{"compound": "Si0.5Ge0.5(100), with OH on each dimer's Si and H on its Ge, on alternate sides of the row", "system": "reaction O-H* + HfCl4 → O-HfCl3* + HCl (first ligand exchange), surface supercell of 1.22 nm²", "method": "ωB97M-V//r2SCAN+rVV10", "remark": "not checked against measurements; one random arrangement of the alloy", "binding energy before reaction (negative if bound) [eV]": -1.34, "energy of reaction between isolated reactants and isolated products [eV]": -0.45, "reaction energy ΔE, separated reactants → adsorbed products (before desorption) [eV]": -0.90, "desorption energy E_des (gaseous product) [eV]": 0.44}
{"compound": "β-Si3N4(10-10) slab capped with 4.5 NH2/nm² and 4.5 NH/nm²", "system": "etch step (*N)3Si(NH2) + H2O(g) → (*N)3Si(OH) + NH3(g) (H2O replacing NH2), in-plane cell area of 1.32 nm²", "method": "HSE06-D3(BJ)//r2SCAN+rVV10 with a CCSD(T) cluster correction", "remark": "not checked against measurements", "binding energy of the reactant to the surface (negative if bound) [eV]": -0.55, "E(separated products) − E(separated reactants) [eV]": -0.62, "energy of the adsorbed products relative to the separated reactants [eV]": -1.02, "desorption energy E_des of the volatile product [eV]": 0.40}
{"compound": "OH-terminated amorphous SiO2 (4.1 OH/nm²)", "system": "reaction O-SiH3* + H2O → O-SiH2(OH)* + H2 (co-reactant's ligand exchange; following O-H* + SiH3(NiPr2) → O-SiH3* + HNiPr2; the grafted Si is bonded to one O of the surface), surface supercell of 1.45 nm²", "method": "r2SCAN+rVV10", "remark": "not checked against measurements; one patch of a glass that a learned potential made", "binding energy before reaction (negative if bound) [eV]": -0.68, "energy of reaction between isolated reactants and isolated products [eV]": -1.33, "reaction energy ΔE, separated reactants → adsorbed products (before desorption) [eV]": -1.36, "desorption energy E_des (gaseous product) [eV]": 0.03}
{"compound": "clean AlN (10-10)", "system": "reaction Mg(C5H5)2(g) → MgC5H5* + C5H5* (dissociative adsorption; MgC5H5 goes to the N atom and C5H5 to the Al atom) at two bonded surface atoms (bare Al and bare N), surface supercell of 1.23 nm²", "method": "RPBE//r2SCAN+rVV10", "remark": "not checked against measurements; crowded by its periodic images", "binding energy before reaction (negative if bound) [eV]": -1.40}
{"compound": "otherwise passivated Si(001)-(2×1):Cl surface", "system": "reaction SiH3CH3(g) → SiH3* + CH3* (dissociative adsorption) at the two atoms of one dimer (bare Si and bare Si), simulation cell of area 2.36 nm²", "method": "HSE06-D3(BJ)//r2SCAN+rVV10 with a ωB97M-V cluster correction", "remark": "not checked against measurements", "initial-state adsorption energy ΔE_ads (negative if energetically favourable) [eV]": -0.79, "product energy relative to the isolated reactants [eV]": -2.59}
{"compound": "otherwise H-covered 4H-SiC(000-1) with bilayer steps", "system": "reaction C2H2(g) → C2H2* (addition to dangling bonds; one C atom bonds to the bare site) at a bare Si atom at a step's edge, a neighbouring Si bears H, 2.62 nm² cell", "method": "r2SCAN+rVV10", "remark": "not checked against measurements", "binding energy before reaction (negative if bound) [eV]": -0.23, "reaction energy ΔE, separated reactants → product [eV]": -1.29}
{"compound": "otherwise H-terminated Ge(110)", "system": "reaction SiH2Cl2(g) → SiHCl2* + H* (dissociative adsorption) at two bonded surface atoms (bare Ge and bare Ge), surface supercell of 1.36 nm²", "method": "HSE06-D3(BJ)//r2SCAN+rVV10", "remark": "not checked against measurements", "binding energy before reaction (negative if bound) [eV]": -0.55, "reaction energy ΔE, separated reactants → product [eV]": -1.92}
{"compound": "otherwise H-covered Si(001)-2×1, with one Sn atom just under the site", "system": "reaction Ge2H6(g) → GeH3* + GeH3* (dissociative adsorption) at the two atoms of one dimer (bare Si and bare Si), 2.36 nm² cell", "method": "HSE06-D3(BJ)//r2SCAN+rVV10", "remark": "not checked against measurements", "binding energy before reaction (negative if bound) [eV]": -0.73, "reaction energy ΔE, separated reactants → product [eV]": -2.82}
{"compound": "GaAs(100)-(2×2), ending in As dimers with one H each", "system": "etch step *AsH + HBr(g) → Br (on 2 Ga) + *AsH-H (HBr splitting its H-Br bond), cell area 1.28 nm²", "method": "HSE06-D3(BJ)//r2SCAN+rVV10", "remark": "not checked against measurements", "initial-state adsorption energy E_ads (negative values indicate binding) [eV]": -0.46, "ΔE_rxn (separated reactants → product) [eV]": -0.84}
{"compound": "OH-terminated amorphous Ta2O5 (4.7 OH/nm²)", "system": "reaction O-H* + AlMe2Cl → O-AlMeCl* + CH4 (first ligand exchange), surface supercell of 1.27 nm²", "method": "ωB97M-V//r2SCAN+rVV10", "remark": "not checked against measurements; one patch of a glass that a learned potential made; other bonds change too", "binding energy before reaction (negative if bound) [eV]": -2.26}
{"compound": "In0.5Ga0.5P(001) 2×2 surface under H coverage", "system": "reaction InCH3(g) + H* → InH(CH3)* (insertion in a surface bond) at a surface P atom, one H per dimer, 1.28 nm² cell", "method": "ωB97M-V//r2SCAN+rVV10", "remark": "not checked against measurements; one random arrangement of the alloy", "binding energy before reaction (negative if bound) [eV]": -0.72, "reaction energy ΔE, separated reactants → product [eV]": -1.18}
{"compound": "hydroxylated monoclinic HfO2(-111) with 2.3 terminal and 2.3 bridging OH/nm²", "system": "reaction O-H* + Si(nPr)(OMe)3 → O-Si(nPr)(OMe)2* + MeOH (first ligand exchange), surface supercell of 1.31 nm²", "method": "RPBE//r2SCAN+rVV10", "remark": "not checked against measurements", "binding energy before reaction (negative if bound) [eV]": 0.53, "energy of reaction between isolated reactants and isolated products [eV]": 0.30, "reaction energy for the lowest-energy site found, between separated reactants and separated products [eV]": -0.25, "reaction energy ΔE, separated reactants → adsorbed products (before desorption) [eV]": -0.02, "desorption energy E_des (gaseous product) [eV]": 0.33}
{"compound": "hydroxylated hexagonal La2O3(0001) at a coverage of 10.0 OH per nm²", "system": "reaction O-H* + Ta(NtBu)(NEt2)3 → O-Ta(NtBu)(NEt2)2* + HNEt2 (first ligand exchange), surface supercell of 1.20 nm²", "method": "r2SCAN+rVV10", "remark": "not checked against measurements", "binding energy before reaction (negative if bound) [eV]": -1.60, "energy of reaction between isolated reactants and isolated products [eV]": -2.00, "reaction energy for the lowest-energy site found, between separated reactants and separated products [eV]": -2.27, "reaction energy ΔE, separated reactants → adsorbed products (before desorption) [eV]": -1.45}
{"compound": "CaF2 surface with (111) orientation", "system": "ligand transfer F* + Si(CH3)4 → CH3* + SiF(CH3)3, which hands CH3 to a top Ca atom (originally bonded to 7 F), cell area 1.52 nm²", "method": "RPBE//r2SCAN+rVV10", "remark": "not checked against measurements", "initial-state adsorption energy E_ads (negative values indicate binding) [eV]": 0.23, "E_rxn, isolated reactants to isolated products [eV]": 1.64, "reaction energy before product desorption, relative to the separated reactants [eV]": 2.03, "desorption energy of the product molecule [eV]": -0.40}
{"compound": "bare InP(110)", "system": "reaction AsH3(g) → AsH2* + H* (dissociative adsorption; AsH2 goes to the In atom and H to the P atom) at two bonded surface atoms (bare In and bare P), simulation cell of area 1.47 nm²", "method": "HSE06-D3(BJ)//r2SCAN+rVV10", "remark": "not checked against measurements", "initial-state adsorption energy ΔE_ads (negative if energetically favourable) [eV]": -0.80, "product energy relative to the isolated reactants [eV]": -1.19}